Within LDA (VWN), Al2AsN (P4/mmm) (-4.5% uniaxial strain along [100]) is found to have a theoretical electronic band gap of 0.00 eV. Within GGA-PBEsol, InCuNiSn (Pmm2) is found to have an average DOS within approximately ±0.2 eV of the Fermi level of 0.344 states/eV per atom. Within GGA-PBE, AlBN2 (R3m) (under biaxial strain of +1% in the (0001) plane, other dimensions fixed) (remark: without LO-TO splitting) is found to have a highest Γ-point phonon frequency of 999 cm⁻¹. Co3NiSi8 (Pm-3m) (under an applied pressure of 12 GPa) was studied in GGA-PBE, where its average volume per atom equals 12.1 Å3/atom. Within PET-OMat-S (machine-learned potential), Ga2AlP2As (P3m1) (remark: without LO-TO splitting) is found to have a highest Γ-point phonon frequency of 424 cm⁻¹. Within RPBE, HfTeF2 (P4/mmm) (+2% biaxial strain in the (001) plane) is found to have a theoretical minimum direct band gap of 0.307 eV. Within PET-MAD-S 1.6 (machine-learned potential), niobium mononitride (P63/mmc) (at the lattice parameters of HfN) (remark: without LO-TO splitting) is found to have a highest Γ-point phonon frequency of 658 cm⁻¹. NbVW2Ge4Si4 (Pmmm) ([010]–[100] shear strain: +2.25%) was studied in GGA-PBE, where its average DOS within approximately ±0.4 eV of the Fermi level equals 0.317 states/eV per atom, its ΔE vs. the undeformed cell equals 1.273 meV/atom and its τ equals 1.477 GPa.